DFT results

We ran ωB97X-D3(BJ) on gaseous Ir(C2H4)2Cl and found that its net dipole moment is 3.87 D.
When the reaction CH3C(CH2)(CH3)NH2* + O* → CH3C(CH)(CH3)NH2* + OH* on the Mo(110) surface is calculated with rev-vdW-DF2 (remark: not checked against measurements), the ΔE of reaction with adsorbates at infinite separation is 0.48 eV.
When w-AlN with 25% Sc on the cation sublattice, ordered as complete columns parallel to c (stress-free Al36Sc12N48 supercell, coherent polarization reversal via the layered hexagonal structure) is calculated with PBEsol (remark: the same calculation in r2SCAN+rVV10 missed its lab check; real films switch at far lower fields), the E_c,int from the path's maximum slope, forward direction is 15.8 MV/cm and the homogeneous-switching coercive field from the path's steepest slope, backward is 15.8 MV/cm.
We ran HSE06 on r²SCAN geometries on an O atom (neighbours Zn at 1.90 Å (which has 4 O), Zn at 1.96 Å (4 O), Zn at 1.98 Å (4 O), Zn at 2.05 Å (5 O); 2.6 Å from the defect) at interstitial H (charge -1; as H on metal; nearest metals Zn at 1.6 Å, Zn at 1.7 Å, Zn at 2.5 Å, Zn at 2.9 Å and Zn at 3.1 Å) in reduced-density amorphous InGaZnO4 (ρ = 5.53 g cm⁻³) (remark: such values missed their lab check; a learned potential made the glass; usually not the lowest form at this charge; includes a lasting rearrangement of the glass) and found that its oxygen-17 quadrupolar coupling C_Q is 2.46 MHz and its quadrupolar asymmetry is 0.43.
When the etch step (*Si)SiBr3 + HBr(g) → *SiH + SiBr4(g) (HBr breaking the last Si-Si back bond; once the site has reacted with 2 HBr) on Si(100)-(2×1):H with one H per dimer atom (cell area 1.18 nm²) is calculated with r²SCAN+rVV10 (remark: not checked against measurements), the adsorption energy ΔE_ads of the unreacted species (more negative = more strongly bound) is -0.22 eV.
We ran PBEsol on rutile TiO2 ((111) film strained 25% of the way to the lattice of IrO2, space group C2/m, the ideal rutile cell's axes a ≤ b, single domain at 0 K and fixed strain) (remark: the same calculation in r2SCAN+rVV10 missed its lab check; its symmetry isn't settled; undoped rutile TiO2 comes out much too soft) and found that its smallest principal static dielectric constant ε_s,min is 205, its median eigenvalue of the static permittivity tensor ε_s is 229 and its static dielectric constant κ along the highest-permittivity principal axis is 700.
When the gas-phase reaction SiMe3(OMe) → SiHMe3 + HCHO is calculated with r²SCAN-D4//PBE0-D3(BJ) (remark: not checked against measurements), the one-step enthalpy of the transition state relative to the reactants at 298 K is 296.1 kJ mol⁻¹.
When SiMe3(NEt2) adsorbed on amorphous SiO2 with 4.1 OH per nm² (coverage 0.69 per nm², intact) is calculated with RPBE-D3//r²SCAN+rVV10 (remark: the same calculation in r2SCAN+rVV10 missed its lab check; one small patch, and a learned potential made the glass; the surface is metastable, as it has a lower form; at best metastable, as a reacted form is lower in r2SCAN+rVV10), the E_ad (negative values indicate attraction to the surface) is -1.08 eV.